First-principles data

Ag4AlGa3O4Se4 [R3m] by PBE+D3(BJ) (remark: doubtful: the cell and its end members may not have kept one structure) => ΔH_mix relative to AgAlOSe (R3m) and AgGaOSe (R3m) 3.092 meV/atom